{"compound": "Ba2InGa7", "space_group": "P-4m2", "system": "neutral In-on-Ga antisite (site 2 of 5), 30-atom cell", "method": "PBEsol", "N(E) within ~0.4 eV of EF [states/eV per atom]": 0.276}
{"compound": "L12 AgCu3", "space_group": "Pm-3m", "method": "MACE-MPA-0 (machine-learned potential)", "formation energy from the elements [eV per atom]": 0.09}
{"compound": "Sr₂BiF₂", "space_group": "I4/mmm", "system": "neutral missing Sr atom, supercell size: 25 atoms", "method": "r²SCAN", "average displacement of first-nearest-neighbor atoms away from the defect site [angstrom]": 0.145, "maximum displacement of a host atom from its unrelaxed position [angstrom]": 0.323}
{"compound": "BaAg₃Sb₂", "space_group": "P-1", "method": "HSE06", "N(E) within ~0.4 eV of EF [states/eV per atom]": 0.185}
{"compound": "ScHf₄In₅", "space_group": "P4/mmm", "system": "neutral missing Sc atom, supercell size: 40 atoms", "method": "r²SCAN", "average displacement of first-nearest-neighbor atoms away from the defect site [angstrom]": -0.024, "maximum displacement of a host atom from its unrelaxed position [angstrom]": 0.052}
{"compound": "Cr3PdN", "space_group": "Pm-3m", "method": "r²SCAN", "remark": "not the ground state; doubtful", "N(E) within ~0.4 eV of EF [states/eV per atom]": 1.249}
{"compound": "LaY₄", "space_group": "R-3m", "method": "MACE-MPA-0 (machine-learned potential)", "B0 [GPa]": 39}
{"compound": "Ta₂MnOs", "space_group": "P4/mmm", "method": "r²SCAN", "volume per atom [Å³/atom]": 15.1}
{"compound": "Na₅InO₄", "space_group": "Pmmn", "system": "(100) facet, 11.0 Å thick film", "method": "r²SCAN", "ionization potential [eV]": 4.08}
{"compound": "MnAu₃", "space_group": "I4/mmm", "method": "LDA", "net magnetization [Bohr magnetons per atom]": 1.05}
{"compound": "ordered TaW₀.₅Mo₀.₅", "space_group": "Fm-3m", "system": "neutral missing W atom, supercell size: 32 atoms", "method": "optB86b-vdW", "N(E) within ~0.4 eV of EF [states/eV per atom]": 0.790}
{"compound": "Hf₃IrAl₃Si₂", "space_group": "P-62m", "system": "(10-10) facet, 5.7 Å thick film", "method": "HSE06", "calculated electronic band gap [eV]": 0.00}
{"compound": "MgZr₄Cu", "space_group": "P4/mmm", "system": "(101) facet, 12.1 Å thick film", "method": "TM", "remark": "doubtful: it includes the strain energy of another functional's geometry", "γ_surf [J/m²]": 2.05}
{"compound": "InGa₅Se₂S₄", "space_group": "Cm", "method": "HSE06+D3", "a-axis lattice constant [angstrom]": 16.32, "cell length b [angstrom]": 3.690, "c [angstrom]": 11.70, "crystal density [g/cm³]": 4.345, "mean distance to the closest neighbouring atom [angstrom]": 2.377, "conventional unit cell angle β [°]": 125.6}
{"compound": "NbOBrI2", "space_group": "C2", "system": "neutral I vacancy (site 1 of 2), 30-atom cell", "method": "PBEsol", "remark": "doubtful: differences from other cells or methods may come from unequal k-meshes, smearings or other settings", "largest local spin magnetic moment μ_spin [μB]": 0.429}
{"compound": "Hf₃PtS₄Se₄", "space_group": "Cm", "system": "neutral missing Se atom (site 3 of 4), supercell size: 24 atoms", "method": "HSE06+D3(BJ)", "calculated largest Eg near the Fermi energy [eV]": 0.243, "calculated occupied-unoccupied gap [eV]": 0.243}
{"compound": "Sb₂Te₅", "space_group": "C2/m", "system": "sheet, layer count 2", "method": "MS-PBEl", "conduction band minimum below the vacuum level [eV]": 4.34}
{"compound": "Ti₅TaCo₄", "space_group": "P4/mmm", "method": "EAM (force field)", "elastic tensor component C44 [GPa]": 86.44, "Poisson's ratio νH in the Hill approximation": 0.378, "polycrystalline longitudinal sound velocity [km/s]": 4.850, "speed of sound (shear waves, polycrystal) [km/s]": 2.150, "elastic-constant Debye temperature TD [K]": 293.3}
{"compound": "LaPd2Ga", "space_group": "R-3m", "method": "r²SCAN", "formation energy from the elements [eV per atom]": -0.87}
{"compound": "Sc₃Zn₂Ga", "space_group": "P4/mmm", "method": "LDA", "N(E) within ~0.4 eV of EF [states/eV per atom]": 0.761}
{"compound": "Co2Pd3Ni", "space_group": "Cm", "system": "Cu substituting for Ni, 1 in 6", "method": "PBEsol", "N(E) within ~0.4 eV of EF [states/eV per atom]": 1.175, "spin polarisation near the Fermi level [%]": -63.82, "net spin magnetisation per cell [μB]": 31.04, "largest local spin magnetic moment μ_spin [μB]": 1.947}
{"compound": "CaCuAl", "space_group": "P31m", "system": "Ga substitutional on Al, 1 in every 9 substituted", "method": "HSE06", "remark": "doubtful: it includes the strain energy of another functional's geometry", "energy of substitution [eV]": -0.18}
{"compound": "Nb₁₅Ru", "space_group": "Pm-3m", "system": "neutral missing Nb atom (site 1 of 4), 32-atom cell, Nb-rich growth conditions", "method": "TM", "remark": "doubtful: it includes the strain energy of another functional's geometry", "E_f [eV]": 3.62}
{"compound": "Rh₂Al₅", "space_group": "P6₃/mmc", "system": "Si substitutional on Al (next to 8 Al and 4 Rh), 1 in every 20 substituted", "method": "r²SCAN+D3(BJ)-ATM+SOC", "N(E) within ~0.4 eV of EF [states/eV per atom]": 0.210}